DFT results

monoclinic In₃Ga₃AlSb₇ [Cm], neutral Ga on the Sb site (GaSb) (site 6 of 7), 42-atom supercell, referenced to the pure elements by r2SCAN+D3(BJ)-ATM (remark: doubtful: it includes the strain energy of another functional's geometry) => energy of formation 1.31 eV
TaPt2 [I4/mmm] by PBEsol (remark: without LO-TO splitting) => highest optical phonon frequency at Γ 178 cm⁻¹
orthorhombic Mn₅FeCo₆(010) slab [Cmmm], d_slab = 11.9 Å by r2SCAN+rVV10 (remark: doubtful: it includes the strain energy of another functional's geometry) => surface energy per unit area 2.74 J/m²
orthorhombic MgPb₄S₄Se [Imm2] by LDA => harmonic mean of the directional hole effective masses 0.218 m₀
monoclinic PtNiCu₆(010) slab [C2/m], d_slab = 3.6 Å by HSE06 (remark: doubtful: it includes the strain energy of another functional's geometry) => surface energy per unit area 1.58 J/m²
tetragonal W₄Mo₅ [I4/mmm], Cr incorporated on the W sublattice (CrW), 1-in-12 replacement by r2SCAN => DOS within ~0.4 eV of EF 0.561 states/eV per atom
β-Y₂Si₂O₇, Sn incorporated on the Y sublattice (SnY), 1-in-6 replacement by r2SCAN => total spin magnetic moment of the cell 1 μB, largest atomic spin magnetic moment 0.248 μB
tetragonal CuAl₄ [I4/mmm] by PBEsol => DOS within ~0.4 eV of EF 0.318 states/eV per atom
Tl2O2ClBr [Pmm2], sheet, 1 layer by MS1 (remark: doubtful) => EA 6.29 eV
tetragonal VO₂(110) slab [I4/m], d_slab = 14.1 Å by LDA => net magnetization 0.33 μ_B/atom
Rb2NiSb2 [Cmcm], (100) surface, 14.7 Å film by vdW-DF3-opt1 => EA 2.75 eV
PdAu8 [I4/mmm], (110) surface, 18.2 Å film by r2SCAN => DOS within ~0.2 eV of EF 0.302 states/eV per atom
monoclinic Li₃Ag₄Au₄ [Cm] by PBEsol => DOS within ~0.4 eV of EF 0.258 states/eV per atom, enthalpy of mixing ΔH_mix from the C2/m end members Li₃Au₈ and Li₃Ag₈ -33.44 meV atom⁻¹
RhPt₂, (001)-oriented slab, roughly 12 Å in thickness, outermost Pt sites occupied by Ni by r2SCAN (remark: doubtful) => workfunction 4.79 eV
monoclinic Ag₄Cu₃ [C2/m] by SevenNet-0 (machine-learned potential) => formation energy from the elements 0.07 eV per atom
monoclinic Sm₃SbO₃(001) slab [C2/m], d_slab = 10.5 Å by PBEsol => average nearest-neighbor distance 2.381 angstrom, vertical distance between the film's topmost and bottommost nuclei 8.724 angstrom, closest atom–atom distance 2.172 angstrom